DFT results

[r2SCAN+rVV10] Sn3Te4 [C2/m]: E_exfol = 21.6 meV/Å², exfoliation energy = 49 meV/atom, single-layer electronic density of states at the Fermi energy = 0.40 per eV per atom, work function of the layer = 4.97 eV, geometric thickness of one layer (without vdW radii) = 10.98 Å
[r²SCAN] Cu3Sb0.5Fe0.5S4 [I-42m], random alloy: mean nearest-neighbour Sb–S distance = 2.43 Å, mean nearest-neighbour Fe–S distance = 2.25 Å